Simulation summary

amorphous In-Ga-O with In:Ga = 1:2, O atom (bonded to 3 Ga; 3.19 Å from the defect) at an O vacancy holding one H (charge -1; as H on metal; the missing O was bonded to 2 In and 2 Ga; nearest metals Ga at 1.9 Å, Ga at 2.4 Å, In at 2.5 Å, In at 2.6 Å and In at 2.7 Å) | DFT-r2SCAN (remark: not checked against measurements; a learned potential made the glass; metals trap two of the electrons, and in HSE06 such forms are almost never as stable as charge +1; without the cell's charged background, about 0.2 eV higher per unit of positive charge; with the core hole its sign may differ) | initial-state O 1s core-level binding energy shift relative to the O average in the defect-free film: -0.45 eV | initial-state ΔBE(O 1s) vs. the same atom without the defect: 0.17 eV
hydroxylated monoclinic ZrO2(-111), with 4.5 bridging OH per nm², O atom (in C5H6OZr; bonded to H and Zr, and to Zr of the surface) of the adsorbed product of the step (O)2Zr(C5H5)(NMe2)* + H2O → (O)2Zr(C5H5)(OH)* + HNMe2 (earlier: ZrCp(NMe2)3 binds at O-H and loses NMe2 as HNMe2, then the grafted group loses NMe2 as HNMe2 to another O-H), coverage 0.75 per nm² | HSE06 ΔSCF on r2SCAN+rVV10 geometries (remark: its lab check passed, but had no case like this; the product may have lower forms) | binding energy Eb of the oxygen 1s level with respect to the vacuum level of the surface without adsorbates (calibrated to one measured line): 535.82 eV | EB(O 1s) − EB(substrate O 1s): 1.19 eV
CuAu-I Ga0.5Al0.5As, P dopant on an As site, an ordered alloy | r2SCAN with HSE06 band edges | sole stable charge state: 0.00 e
3C-SiC (F-43m) with Sb on 3.7% of the C sites (1.8×10²¹ cm⁻³), periodic array of neutral dopants, at the undoped r2SCAN lattice, no spin-orbit coupling | LAK on r2SCAN geometries (remark: not checked against measurements) | Fermi level relative to the conduction band minimum: 0.604 eV
gas-phase reaction Hf(NMe2)3(dmp) → Hf(NMe2)3 + dmp, dmp: 3-dimethylaminopropyl | ωB97M(2)//PBE0-D3(BJ) (remark: not checked against measurements) | enthalpy of bond dissociation at 298 K: 373.4 kJ mol⁻¹
bare AlN(10-10), recoil ejection of N from the surface, kick 25° from the outward normal at a random open azimuth to the N atom, which has 3 N-Al bonds to the surface and is outermost, 0.93 nm² cell at 0 K | r2SCAN molecular dynamics (remark: not checked against measurements) | minimum recoil energy for ejection: 10.0 eV | recoil threshold in units of the frozen-atom removal energy: 1.12
gaseous [Sr(NMe2)2]2 | PBE0-D3(BJ) | closest Sr-N separation between the central atom and its ligands: 2.324 Å | upper end of the range of central Sr to ligand N distances: 2.667 Å | IAO atomic charge at the Sr center: 1.84 e | q_Bader(Sr), central atom: 1.58 e | through-space distance between the two central atoms: 3.275 Å
gas-phase dissociative ionization e⁻ + GeMeF3 → GeF3 + CH3⁺ + 2 e⁻ | B2GP-PLYP-D3(BJ)//ωB97X-D3(BJ) (remark: not checked against measurements) | thermochemical threshold at 0 K: 13.43 eV
gas-phase dissociative electron attachment e⁻ + SiH2(OMe2) → SiH2⁻ + Me2O | ωB97M-V//ωB97X-D3(BJ) (remark: not checked against measurements) | thermochemical threshold at 0 K: -0.15 eV
clean Mo(110), reaction SiH3(NiPr2) → SiH2(NiPr2)* + H* (SiH3(NiPr2) = (diisopropylamino)silane) at a full inhibitor layer of (dimethylamino)trimethylsilane (bound by SiMe3(NMe2) → SiC5H14N* + ½ H2; 2.0 per nm²), less one molecule per cell,, 1.54 nm² cell, gas at 10 Pa | transition-state theory on r2SCAN+rVV10 (remark: not checked against measurements; an upper limit; other bonds change too; with estimated vibrations) | log10(net TOF / s⁻¹) at 150 °C, without competing reactions: 4.3 | log10(net TOF / s⁻¹) at 250 °C, without competing reactions: 4.3 | log10(net TOF / s⁻¹) at 350 °C, without competing reactions: 4.3
titanium nitride (TiN) in Fm-3m, S bound to the Ti vacancy | DFT-r2SCAN (remark: not checked against measurements; the small cell strains the interstitial, raising its energy) | log10 of the vacancy concentration per host atom required to trap 50% of the S at 100 °C: -29.3 | log10 of the vacancy concentration per host atom required to trap 50% of the S at 400 °C: -16.6 | log10 of the vacancy concentration per host atom required to trap 50% of the S at 800 °C: -10.7
gaseous Al(OAc)3, name: tris(acetato)aluminium | PBE0-D3(BJ)//ωB97X-D3(BJ) (remark: not checked against measurements; the ion is at best metastable) | adiabatic electron affinity (rearranged anion): -0.47 eV | VDE of the rearranged anion: 2.27 eV
α-cristobalite SiO2(101) with 4.9 Q³ silanols/nm², C atom (in C3H11HfO3Si; bonded to 3 H and Si; one of 3 alike) of the adsorbed product of the step Hf-O-H* + SiMe3(NMe2) → Hf-O-SiMe3* + HNMe2 (earlier: HfCl4 binds at O-H and loses Cl as HCl, then H2O replaces the grafted group's Cl with OH, releasing HCl (three times)), coverage 0.61 per nm² | PBEsol ΔSCF on r2SCAN+rVV10 geometries (remark: not checked against measurements; the product may have lower forms) | C 1s CLS (reference: C bonded to 3 H and 1 Si in gaseous TMSDMA): -0.05 eV
4H-SiC(0001) with 1 ML of H (one atop each surface Si), RuO4 adsorbed, 0.98 nm² cell | optB88-vdW//r2SCAN+rVV10 (remark: not checked against measurements; on the hexagonally stacked one of this polytype's two terraces) | molecular ΔE_ads (negative for binding): -0.33 eV
gaseous MoH3⁻, anion of: molybdenum trihydride | ωB97M-V//ωB97X-D3(BJ) | ground state multiplicity M: 5
H_i defect in amorphous In-Ga-Zn oxide, cation ratio In:Ga:Zn = 3:1:2, mean over samples | r2SCAN + transition-state theory (remark: a learned potential made the glass; the activation energy is too high, to judge by measurements) | log10 of the defect diffusion coefficient in cm²/s at 100 °C, with the Fermi level at the CBM and trapping at charge -1: -18.0 | log10 of the defect diffusion coefficient in cm²/s at 200 °C, with the Fermi level at the CBM and trapping at charge -1: -14.5 | log10 of the defect diffusion coefficient in cm²/s at 300 °C, with the Fermi level at the CBM and trapping at charge -1: -12.3 | log10 of the defect diffusion coefficient in cm²/s at 400 °C, with the Fermi level at the CBM and trapping at charge -1: -10.7
a 4-layer stack of BN in Ab Ca Ab Ba stacking, sites lettered from the bottom, anions in capitals | r2SCAN+rVV10 (remark: not checked against measurements) | avg. ESP at layer 2 atoms minus avg. ESP at layer 1 atoms (bottom-up numbering): -90.6 mV | Δne transferred upwards from layer 1 to layer 2: 2.99 ×10¹² cm⁻² | avg. ESP at layer 3 atoms minus avg. ESP at layer 2 atoms (bottom-up numbering): 119.0 mV | Δne transferred upwards from layer 2 to layer 3: -3.25 ×10¹² cm⁻² | avg. ESP at layer 4 atoms minus avg. ESP at layer 3 atoms (bottom-up numbering): -22.0 mV | Δne transferred upwards from layer 3 to layer 4: 0.17 ×10¹² cm⁻²
amorphous Al2O3 with 7.2 F per nm², surface F atom (bonded to Al, and to Si of the adsorbate; 0.1 Å below the adsorbate-free surface's top heavy atom) beside reacted SiF4 (split into F3Si (on Al, F and O) and F (on Al)), coverage 0.90 per nm² | r2SCAN on r2SCAN+rVV10 geometries (remark: one small patch, and a learned potential made the glass; the surface is metastable, as it has a lower form; other products may be lower) | net Bader charge of the fluorine atom in the ground state: -0.85 e | net Bader charge of the core-ionized fluorine atom, core-hole charge included: -0.03 e
clean Ge(001) 2×1, reaction NH3(g) → NH2* + H* (dissociative adsorption) at neighbouring atoms of two dimers in one row (bare Ge and bare Ge), 2.56 nm² cell | HSE06-D3(BJ)//r2SCAN+rVV10 (remark: r2SCAN+rVV10 missed its lab check on barriers) | Ea from the adsorbed state: 1.44 eV | apparent activation energy (TS relative to the separated reactants): 0.25 eV | reverse barrier height Eb,rev: 0.94 eV
clean NiAl(110) with adsorbed SF4, coverage 1.08 per nm², intact | r2SCAN+rVV10 (remark: at best metastable, as a reacted form is lower in r2SCAN+rVV10) | adsorbate charge state from Bader charge analysis (net charge, electron gain negative): -0.12 e | work function change upon adsorption: 0.19 eV
ionizing collision of an electron with a free PF2Br molecule producing PF2 + Br⁺ + 2e | r2SCAN-D4//ωB97X-D3(BJ) (remark: not checked against measurements) | thermochemical threshold at 0 K: 14.84 eV
the gas-phase reaction Mg(MeCp)2 → Mg(MeCp) + MeCp | PBE0-D3(BJ) (remark: not checked against measurements) | enthalpy of bond dissociation at 298 K: 316.2 kJ mol⁻¹ | ΔrS(298 K, 1 bar): 193 J/(mol K)
Na + In system (two neutral atoms in free space), lowest electronic state found, spin-unrestricted | scalar-relativistic r2SCAN | spin-squared expectation value ⟨S²⟩ at 0.5 Å: 0.00 | spin-squared expectation value ⟨S²⟩ at 0.6 Å: 0.00 | spin-squared expectation value ⟨S²⟩ at 0.7 Å: 0.00 | spin-squared expectation value ⟨S²⟩ at 0.8 Å: 0.00 | spin-squared expectation value ⟨S²⟩ at 0.9 Å: 6.00 | spin-squared expectation value ⟨S²⟩ at 1 Å: 2.06
Al(CH3CH(CH2)CH3)2(acac) adsorbed on Al-terminated RuAl(100), acac: acetylacetonate | rev-vdW-DF2 (remark: this method missed its lab check) | adsorption energy E_ads (negative = bound): -2.91 eV | formation energy w.r.t. Al(s) + CH4(g) + H2O(g) + H2(g): 5.63 eV
chlorine on the Al sublattice at the Σ5 (310)[001] symmetric tilt grain boundary in L1₂-ordered Al3Sc, 0.95 solute atoms per nm² | PBEsol + Landauer transport (remark: the same calculation in r2SCAN missed its lab check on pure metals' clean boundaries; may not be converged) | impurity-induced excess boundary resistance (resistance × area): -0.020 fΩ m² | area-normalized resistance: 1.74 fΩ m² | mean electron reflection probability: 50.3 % | Landauer G/A: 0.2888 ×10¹⁵ S/m²
substitutional Ge at the Zr site 1.1 Å below the Si-terminated ZrSi2(021) surface, axes c < a < b, Ge relaxes off the site | RPBE on rescaled rev-vdW-DF2 geometries (remark: the same calculation in rev-vdW-DF2 missed its lab check on pure metals; metastable, as a structure with a displaced host atom lies lower; reference state: metastable, as a structure with a displaced host atom lies lower) | energy of the impurity at this site relative to the same kind of site 4.6 Å deep (negative means more stable here): -1.12 eV
reaction Nb(N(CH3)2)2* → Nb(N(CH3)2)* + N(CH3)2* on Si-terminated NbSi2(10-12) | optB88-vdW//rev-vdW-DF2 (remark: the same calculation in rev-vdW-DF2 missed its lab check) | forward barrier Ea,fwd, referenced to the adsorbed reactant: 0.57 eV
adsorbed IrF on Ir(211) with preadsorbed CO at 7.3 per nm², 1.09 nm² cell | RPBE//rev-vdW-DF2 (remark: the same calculation in rev-vdW-DF2 missed its lab check on clean surfaces; the layer rearranges into a higher form than its reference, and a lower one may exist; the layer has a lower arrangement that the search missed) | formation energy referenced to solid Ir and gas-phase HF and H2: 0.70 eV | ΔE_ads relative to the clean surface (positive = weaker adsorption): 0.86 eV
additional H atom in a-Ru50Ta50, in one cell, at the most stable site, with nearby atoms Ta 1.95, Ta 1.98, Ta 1.99, Ta 2.03 Å away, without zero-point energy | RPBE on rescaled r2SCAN geometries (remark: the same calculation in r2SCAN missed its lab check on diffusion barriers; a learned potential made the glass) | solution energy per atom at the energetically most favourable site, relative to H2(g): -0.06 eV
gas-phase reaction Al(N(CH3)2)2Cl → Al(N(CH3)2)2 + Cl | r2SCAN+rVV10//PBE0-D3(BJ) (remark: not checked against measurements) | ΔrH(298 K): 498.9 kJ mol⁻¹
decomposition of adsorbed CH3CH(CH3)NCCHNC(C)CH3 to adsorbed CH3CH(CH3)NCCHN and adsorbed CH3CC on Al/Co-terminated CoAl(110) | rev-vdW-DF2 (remark: the program warned about an electronic state) | r(C···N) of the scissile bond in the transition structure: 1.79 Å | transition-state imaginary-mode wavenumber with immobile slab atoms, sign dropped: 410 cm⁻¹ | Bader charge on the adsorbate in the transition state (net): -2.78 e | E_ZPE(TS) − E_ZPE(IS): -0.07 eV
amorphous SiO2 film on amorphous InGaZnO4, mean line of the regular Zn atoms inside the amorphous InGaZnO4 in a stack | PBEsol ΔSCF on HSE06 geometries (remark: one small model of the interface) | XPS binding energy of Zn 2p3/2 from the valence-band edge of amorphous InGaZnO4, with single-line calibration to experiment: 1020.07 eV